Relaxed structures from a DFT study of these cases:
- the reaction Al(CH3COO)* + F* + CH3COOH(g) → Al(CH3COO)2* + HF(g) at a top Al atom (originally bonded to 3 O and 3 F) on fluorinated α-Al2O3(0001), with 15.3 F per nm²
- the reaction Al(CH3COO)2* + F* → Al vacancy + AlF(CH3COO)2(g) at a top Al atom (originally bonded to 3 O and 3 F) on fluorinated α-Al2O3(0001), with 15.3 F per nm²
- the reaction Al* + 3 F* → Al vacancy + AlF3(g) at a top Al atom (originally bonded to 3 O and 3 F) on fluorinated α-Al2O3(0001), with 15.3 F per nm²
- the reaction Al* + 3 F* + 2 CH3COOH(g) → Al vacancy + AlF(CH3COO)2(g) + 2 HF(g) at a top Al atom (originally bonded to 3 O and 3 F) on fluorinated α-Al2O3(0001), with 15.3 F per nm²
- a top Al atom (originally bonded to 3 O and 3 F) carrying 1 CH3COO (the surface has 1 F fewer) on fluorinated α-Al2O3(0001), with 15.3 F per nm²
- a top Al atom (originally bonded to 3 O and 3 F) carrying 2 CH3COO (the surface has 2 F fewer) on fluorinated α-Al2O3(0001), with 15.3 F per nm²

They can include metastable forms and reference structures, such as a clean host or a free molecule. Learned potentials proposed many of the starting structures, and made any amorphous part.

A slab (42 Al, 4 C, 40 F, 6 H and 46 O atoms), relaxed in r2SCAN+rVV10 with the first 28 atoms held:
138
Lattice="12.5758 0 0 -6.2879 10.891 0 0 0 25" pbc="T T F"
F 10.91 0.639 6
F 1.387 1.123 6.001
F 3.873 1.349 6.001
F 6.419 2.195 6.001
F 9.472 2.679 6
F -0.618 2.905 6
F 1.928 3.751 6
F 4.981 4.235 6
F 7.466 4.461 6
F -2.563 5.307 6
F 0.489 5.791 6
F 2.975 6.017 6
F 5.521 6.863 6
F -4.002 7.347 6
F -1.516 7.573 6
F 1.03 8.419 6.001
F 4.082 8.903 6
F 6.568 9.129 6
F -3.462 9.975 6
F -0.409 10.459 6
F 2.077 10.684 6
Al 5.391 1.038 6.824
Al 0.899 2.593 6.824
Al 8.984 4.149 6.824
Al 4.492 5.705 6.824
Al 0.001 7.261 6.824
Al -4.491 8.817 6.824
Al 3.594 10.373 6.824
Al 6.291 3.631 7.148
Al 1.797 5.186 7.143
Al -2.696 6.741 7.146
Al 0.899 9.857 7.147
Al 2.67 0.51 7.164
Al 10.798 2.056 7.166
Al 5.398 8.325 7.164
O 9.575 0.93 8.038
O 2.309 2.134 8.042
O 6.984 7.827 8.041
O 4.275 0.083 8.08
O 6.768 0.557 8.069
O -0.199 1.639 8.088
O 5.116 2.48 8.076
O 7.866 3.192 8.07
O 10.371 3.665 8.072
O 0.632 4.049 8.068
O 3.384 4.754 8.066
O 5.88 5.218 8.068
O 8.713 5.584 8.067
O -1.106 6.298 8.069
O 1.388 6.782 8.065
O 4.221 7.149 8.07
O -3.095 8.321 8.059
O -0.278 8.704 8.069
O 2.469 9.411 8.063
O 4.972 9.897 8.084
O -4.769 10.248 8.091
Al 8.083 1.555 8.867
Al 3.592 3.122 8.85
Al -0.893 4.66 8.871
Al 7.193 6.22 8.865
Al 2.699 7.789 8.851
Al -1.807 9.329 8.864
Al 12.571 0.001 9.137
Al 5.384 1.04 9.427
Al 0.905 2.579 9.406
Al 8.993 4.143 9.421
Al 4.505 5.718 9.415
Al 0 7.261 9.418
Al -4.521 8.808 9.403
Al 3.607 10.393 9.407
O 8.348 0.11 10.239
O 11.119 0.505 10.205
O 1.176 1.02 10.213
O 9.191 2.515 10.243
O -0.604 3.23 10.248
O 4.723 4.079 10.237
O 7.474 4.778 10.246
O -2.281 5.148 10.244
O 2.973 6.342 10.227
O 5.807 6.704 10.244
O 8.31 7.175 10.241
O 1.305 8.264 10.245
O 6.573 9.378 10.213
O -3.178 9.785 10.228
O 3.859 1.671 10.287
O 6.69 2.038 10.253
O 2.217 3.605 10.253
O 0.217 5.635 10.253
O -1.509 7.888 10.253
O 3.808 8.761 10.256
O -0.689 10.302 10.251
Al 2.624 0.462 11.041
Al 10.817 2.006 11.096
Al 6.316 3.636 11.149
Al 1.797 5.2 11.131
Al 5.434 8.368 11.103
Al 0.897 9.863 11.144
Al -2.689 6.738 11.154
Al 3.624 3.142 11.431
Al 2.708 7.783 11.427
Al 8.108 1.555 11.461
Al -0.905 4.647 11.464
Al 7.189 6.238 11.456
Al -1.796 9.34 11.461
F 7.084 0.402 12.327
F 9.618 1.229 12.323
F 5.116 2.827 12.325
F 7.606 3.013 12.322
F -1.927 3.487 12.293
F 0.629 4.362 12.329
F 3.139 4.619 12.292
F 6.176 5.075 12.32
F 8.695 5.927 12.323
F -1.386 6.112 12.323
F 1.7 6.634 12.317
F 4.233 7.464 12.263
F 6.693 7.696 12.332
F -2.805 8.182 12.325
F -0.285 9.049 12.325
F 2.213 9.232 12.321
F -4.714 10.448 12.344
F -2.326 10.817 12.285
F -0.471 1.573 12.407
O 2.56 2.033 12.497
O 5.268 9.756 12.721
Al 0.285 0.28 13.198
C 2.281 2.071 13.754
C 5.066 9.644 13.993
O 1.386 1.329 14.225
H 3.161 8.776 14.26
H 4.032 3.114 14.389
H 4.511 7.684 14.505
H 2.511 3.983 14.562
C 2.986 3.004 14.665
C 4.163 8.702 14.677
O 5.756 10.469 14.681
H 2.872 2.658 15.688
H 4.162 8.934 15.737

A slab (42 Al, 4 C, 40 F, 6 H and 46 O atoms), relaxed in r2SCAN+rVV10 with the first 28 atoms held:
138
Lattice="12.5758 0 0 -6.2879 10.891 0 0 0 25" pbc="T T F"
F 10.91 0.639 6
F 1.387 1.123 6.001
F 3.873 1.349 6.001
F 6.419 2.195 6.001
F 9.472 2.679 6
F -0.618 2.905 6
F 1.928 3.751 6
F 4.981 4.235 6
F 7.466 4.461 6
F -2.563 5.307 6
F 0.489 5.791 6
F 2.975 6.017 6
F 5.521 6.863 6
F -4.002 7.347 6
F -1.516 7.573 6
F 1.03 8.419 6.001
F 4.082 8.903 6
F 6.568 9.129 6
F -3.462 9.975 6
F -0.409 10.459 6
F 2.077 10.684 6
Al 5.391 1.038 6.824
Al 0.899 2.593 6.824
Al 8.984 4.149 6.824
Al 4.492 5.705 6.824
Al 0.001 7.261 6.824
Al -4.491 8.817 6.824
Al 3.594 10.373 6.824
Al 1.797 5.185 7.149
Al 2.692 0.517 7.157
Al 10.782 2.073 7.154
Al 6.29 3.631 7.15
Al -2.695 6.744 7.153
Al 5.392 8.301 7.155
Al 0.899 9.854 7.151
O 4.279 0.076 8.066
O 6.78 0.556 8.065
O 9.607 0.923 8.066
O -0.21 1.629 8.075
O 2.286 2.108 8.066
O 5.115 2.479 8.064
O 7.873 3.188 8.064
O 10.37 3.67 8.062
O 0.625 4.036 8.06
O 3.384 4.742 8.06
O 5.882 5.225 8.062
O 8.705 5.594 8.065
O -1.11 6.3 8.063
O 1.386 6.781 8.058
O 4.216 7.148 8.061
O 6.972 7.862 8.072
O -3.105 8.337 8.067
O -0.278 8.704 8.063
O 2.484 9.411 8.063
O 4.984 9.891 8.076
O -4.773 10.257 8.082
Al 12.573 0.001 8.918
Al 8.088 1.556 8.877
Al 3.593 3.109 8.87
Al -0.894 4.666 8.874
Al 7.185 6.23 8.879
Al 2.696 7.777 8.864
Al -1.799 9.335 8.877
Al 5.39 1.038 9.425
Al 0.901 2.584 9.43
Al 8.987 4.153 9.42
Al 4.495 5.708 9.419
Al -0.003 7.262 9.417
Al -4.5 8.828 9.446
Al 3.602 10.368 9.43
O 8.367 0.109 10.243
O 3.875 1.673 10.241
O 6.702 2.034 10.242
O 9.197 2.518 10.233
O -0.624 3.239 10.221
O 2.21 3.597 10.23
O 4.716 4.077 10.234
O 7.469 4.777 10.239
O -2.286 5.159 10.234
O 0.214 5.632 10.234
O 2.957 6.329 10.213
O 5.803 6.702 10.233
O 8.298 7.189 10.247
O -1.518 7.896 10.235
O 1.305 8.264 10.232
O 3.807 8.734 10.245
O -0.676 10.297 10.237
O 11.188 0.478 10.257
O 1.119 0.951 10.263
O 6.553 9.45 10.294
O -3.181 9.825 10.256
Al 10.781 2.089 11.145
Al 1.791 5.182 11.145
Al 2.698 0.53 11.191
Al 6.301 3.626 11.157
Al -2.692 6.748 11.162
Al 5.382 8.285 11.193
Al 0.905 9.854 11.155
Al 2.681 7.762 11.44
Al 8.096 1.553 11.473
Al 3.615 3.137 11.453
Al -0.901 4.674 11.466
Al 7.195 6.21 11.469
Al -1.784 9.338 11.466
Al -0.003 0.014 11.551
F -0.454 1.577 12.247
F 7.075 0.393 12.316
F 9.612 1.247 12.306
F 2.596 2.012 12.306
F 5.117 2.804 12.307
F 7.608 3.018 12.31
F -1.95 3.535 12.29
F 0.616 4.35 12.299
F 3.115 4.6 12.293
F 6.167 5.055 12.309
F 8.711 5.908 12.307
F -1.374 6.143 12.305
F 1.653 6.622 12.295
F 4.186 7.359 12.254
F 6.675 7.638 12.326
F -2.801 8.184 12.309
F -0.269 9.02 12.305
F 2.219 9.225 12.311
F -2.223 10.823 12.311
O 5.216 9.718 12.457
O -4.747 10.626 12.452
C 5.057 9.862 13.83
C -4.55 10.337 13.822
O -4.664 9.215 14.202
O 11.633 0.022 14.331
H 3.536 8.45 14.34
H 5.178 7.811 14.402
H 3.08 0.957 14.471
H 1.387 1.45 14.452
C 4.565 8.688 14.604
C 2.061 0.624 14.675
H 1.975 0.324 15.715
H 4.618 8.951 15.656

A slab (42 Al, 4 C, 40 F, 6 H and 46 O atoms), relaxed in r2SCAN+rVV10 with the first 28 atoms held:
138
Lattice="12.5758 0 0 -6.2879 10.891 0 0 0 25" pbc="T T F"
F 10.91 0.639 6
F 1.387 1.123 6.001
F 3.873 1.349 6.001
F 6.419 2.195 6.001
F 9.472 2.679 6
F -0.618 2.905 6
F 1.928 3.751 6
F 4.981 4.235 6
F 7.466 4.461 6
F -2.563 5.307 6
F 0.489 5.791 6
F 2.975 6.017 6
F 5.521 6.863 6
F -4.002 7.347 6
F -1.516 7.573 6
F 1.03 8.419 6.001
F 4.082 8.903 6
F 6.568 9.129 6
F -3.462 9.975 6
F -0.409 10.459 6
F 2.077 10.684 6
Al 5.391 1.038 6.824
Al 0.899 2.593 6.824
Al 8.984 4.149 6.824
Al 4.492 5.705 6.824
Al 0.001 7.261 6.824
Al -4.491 8.817 6.824
Al 3.594 10.373 6.824
Al 2.693 0.518 7.156
Al 10.783 2.072 7.157
Al 6.288 3.629 7.151
Al 1.797 5.186 7.151
Al -2.694 6.743 7.15
Al 5.391 8.301 7.153
Al 0.9 9.855 7.151
O 4.279 0.077 8.065
O 6.779 0.558 8.064
O 9.609 0.925 8.07
O -0.209 1.628 8.082
O 2.281 2.105 8.072
O 5.111 2.48 8.065
O 7.874 3.187 8.066
O 10.372 3.667 8.065
O 0.621 4.034 8.062
O 3.381 4.741 8.062
O 5.88 5.221 8.06
O 8.706 5.592 8.062
O -1.111 6.301 8.06
O 1.388 6.781 8.061
O 4.214 7.146 8.06
O 6.975 7.858 8.063
O -3.103 8.338 8.066
O -0.277 8.703 8.062
O 2.482 9.415 8.061
O 4.983 9.896 8.076
O -4.768 10.261 8.075
Al 8.086 1.555 8.88
Al 3.589 3.106 8.878
Al -0.895 4.669 8.867
Al 7.186 6.225 8.868
Al 2.696 7.784 8.873
Al -1.795 9.339 8.876
Al -6.284 10.887 8.918
Al 5.384 1.039 9.427
Al 0.896 2.579 9.441
Al 8.986 4.145 9.423
Al 4.487 5.701 9.414
Al 0.001 7.266 9.417
Al -4.487 8.826 9.431
Al 3.602 10.38 9.432
O 8.365 0.115 10.242
O 3.866 1.67 10.245
O 6.694 2.039 10.239
O 9.198 2.517 10.245
O 2.203 3.6 10.231
O 4.707 4.076 10.236
O 7.467 4.778 10.238
O -2.288 5.161 10.228
O 0.212 5.633 10.228
O 2.967 6.335 10.228
O 5.8 6.697 10.22
O 8.3 7.187 10.238
O -1.519 7.895 10.236
O 1.307 8.263 10.235
O 3.801 8.732 10.224
O 6.567 9.445 10.249
O -0.675 10.294 10.23
O 11.192 0.488 10.277
O 1.106 0.949 10.292
O -0.625 3.226 10.25
O -3.181 9.822 10.254
Al 1.797 5.191 11.143
Al 5.381 8.28 11.129
Al 2.69 0.518 11.217
Al 10.782 2.078 11.193
Al 6.287 3.63 11.158
Al -2.694 6.751 11.15
Al 0.906 9.854 11.157
Al -0.905 4.682 11.449
Al 8.075 1.56 11.472
Al 3.6 3.124 11.463
Al 7.189 6.212 11.456
Al 2.693 7.777 11.466
Al -1.781 9.344 11.462
Al 6.281 10.87 11.552
F 7.051 0.399 12.304
F 9.571 1.264 12.333
F 2.559 2.002 12.297
F 5.108 2.808 12.308
F 7.592 3.029 12.31
F -1.98 3.566 12.291
F 0.608 4.374 12.294
F 3.104 4.592 12.299
F 6.159 5.07 12.304
F 8.701 5.927 12.312
F -1.383 6.145 12.302
F 1.658 6.626 12.298
F 4.206 7.427 12.284
F 6.685 7.67 12.285
F -2.808 8.191 12.314
F -0.272 9.014 12.301
F 2.218 9.246 12.303
F 5.197 9.678 12.272
F -2.218 10.826 12.296
O -0.485 1.499 12.459
O -4.756 10.515 12.461
C -0.583 1.462 13.859
C -4.53 10.461 13.862
H -4.453 8.37 14.162
H 0.869 2.938 14.266
H -0.785 3.543 14.307
H 6.502 9.05 14.283
O 11.654 0.45 14.397
O 2.33 0.459 14.41
C -5.028 9.224 14.521
C -0.151 2.697 14.565
H -0.196 2.511 15.633
H -4.899 9.339 15.593

A slab (42 Al, 4 C, 40 F, 6 H and 46 O atoms), relaxed in r2SCAN+rVV10 with the first 28 atoms held:
138
Lattice="12.5758 0 0 -6.2879 10.891 0 0 0 25" pbc="T T F"
F 10.91 0.639 6
F 1.387 1.123 6.001
F 3.873 1.349 6.001
F 6.419 2.195 6.001
F 9.472 2.679 6
F -0.618 2.905 6
F 1.928 3.751 6
F 4.981 4.235 6
F 7.466 4.461 6
F -2.563 5.307 6
F 0.489 5.791 6
F 2.975 6.017 6
F 5.521 6.863 6
F -4.002 7.347 6
F -1.516 7.573 6
F 1.03 8.419 6.001
F 4.082 8.903 6
F 6.568 9.129 6
F -3.462 9.975 6
F -0.409 10.459 6
F 2.077 10.684 6
Al 5.391 1.038 6.824
Al 0.899 2.593 6.824
Al 8.984 4.149 6.824
Al 4.492 5.705 6.824
Al 0.001 7.261 6.824
Al -4.491 8.817 6.824
Al 3.594 10.373 6.824
Al 6.289 3.63 7.15
Al 2.692 0.518 7.155
Al 10.784 2.073 7.156
Al 1.797 5.185 7.15
Al -2.695 6.743 7.15
Al 5.392 8.303 7.157
Al 0.899 9.853 7.151
O 4.282 0.075 8.06
O 6.782 0.557 8.062
O 9.613 0.923 8.073
O -0.215 1.63 8.079
O 2.284 2.11 8.064
O 5.116 2.481 8.061
O 7.874 3.186 8.065
O 10.37 3.667 8.064
O 0.62 4.035 8.064
O 3.382 4.742 8.062
O 5.88 5.224 8.064
O 8.704 5.591 8.063
O -1.11 6.3 8.06
O 1.387 6.781 8.058
O 4.217 7.149 8.063
O 6.972 7.859 8.07
O -3.105 8.333 8.062
O -0.277 8.703 8.062
O 2.485 9.412 8.063
O 4.984 9.897 8.084
O -4.772 10.258 8.079
Al 0.005 0.004 8.929
Al 8.091 1.555 8.874
Al 3.592 3.108 8.875
Al -0.898 4.669 8.871
Al 7.186 6.225 8.875
Al 2.695 7.78 8.864
Al -1.8 9.334 8.874
Al 5.392 1.034 9.415
Al 0.891 2.59 9.435
Al 8.986 4.144 9.424
Al 4.491 5.705 9.421
Al -0.002 7.262 9.415
Al -4.5 8.823 9.435
Al 3.608 10.377 9.44
O 8.362 0.109 10.239
O 3.878 1.673 10.22
O 6.694 2.038 10.235
O 9.197 2.514 10.244
O -0.631 3.23 10.248
O 2.203 3.593 10.238
O 4.704 4.076 10.239
O 7.465 4.774 10.239
O -2.288 5.163 10.226
O 0.213 5.632 10.227
O 2.958 6.33 10.217
O 5.804 6.701 10.237
O 8.296 7.186 10.242
O -1.518 7.892 10.235
O 1.308 8.263 10.229
O 3.81 8.739 10.249
O -3.172 9.816 10.227
O -0.676 10.293 10.23
O 11.194 0.477 10.306
O 1.109 0.963 10.256
O 6.557 9.448 10.282
Al 2.715 0.52 11.147
Al 0.898 9.851 11.148
Al 10.78 2.077 11.202
Al 6.282 3.629 11.155
Al 1.791 5.181 11.152
Al -2.696 6.75 11.153
Al 5.391 8.286 11.176
Al 2.687 7.764 11.442
Al 8.063 1.557 11.458
Al 3.594 3.115 11.47
Al -0.905 4.686 11.452
Al 7.195 6.204 11.465
Al -1.789 9.335 11.467
Al 0.02 0.017 11.579
F 7.051 0.391 12.304
F 9.548 1.248 12.323
F 2.603 1.941 12.286
F 5.11 2.8 12.303
F 7.589 3.021 12.309
F -1.985 3.573 12.29
F 0.598 4.376 12.301
F 3.101 4.583 12.303
F 6.16 5.061 12.31
F 8.711 5.902 12.304
F -1.381 6.152 12.298
F 1.659 6.626 12.297
F 4.198 7.361 12.251
F 6.703 7.642 12.335
F -2.825 8.186 12.303
F -0.272 9.01 12.299
F 2.214 9.23 12.305
F -4.694 10.543 12.279
F -2.239 10.812 12.289
O -0.503 1.515 12.456
O 5.266 9.677 12.482
C -0.301 1.917 13.811
C 5.41 9.601 13.859
O 0.771 2.274 14.166
H 3.44 8.848 14.253
O 6.25 10.269 14.394
H 10.406 1.048 14.46
H 10.479 2.801 14.516
H 4.735 7.679 14.479
C 4.461 8.726 14.607
C 11.055 1.89 14.679
H 11.391 1.862 15.712
H 4.536 8.986 15.659

A molecule (1 Al, 4 C, 1 F, 6 H and 4 O atoms), relaxed in r2SCAN+rVV10:
16
pbc="F F F"
Al -0.599 -0.135 0.825
F -1.56 -0.35 2.147
O -0.697 1.483 -0.108
C 0.285 1.917 0.601
C 0.797 3.299 0.435
O 0.759 1.098 1.442
H 0.94 3.51 -0.624
H 0.037 3.992 0.802
H 1.719 3.438 0.99
O 0.55 -1.516 0.309
C -0.361 -1.934 -0.496
C -0.159 -3.156 -1.313
O -1.424 -1.248 -0.527
H 0.809 -3.106 -1.809
H -0.131 -4.016 -0.642
H -0.962 -3.277 -2.032
